First-principles data

| Crystal | System | Method | Remark | ¹⁷O C_Q [MHz] |
|---|---|---|---|---|
| amorphous InGaZnO4 | O atom (bonded to 1 Ga and 2 Zn; to 2 Ga and 1 Zn without the defect; 3.43 Å from the defect) at interstitial H (charge -1; as a hydroxyl; nearest metals Ga at 2.5 Å, In at 2.7 Å, In at 2.9 Å, In at 2.9 Å and Zn at 3.0 Å) | LAK on r²SCAN geometries | such values missed their lab check; a learned potential made the glass; it may ionize in a larger cell; metals trap two of the electrons, and in HSE06 such forms are almost never as stable as charge +1; includes a lasting rearrangement of the glass | 5.28 |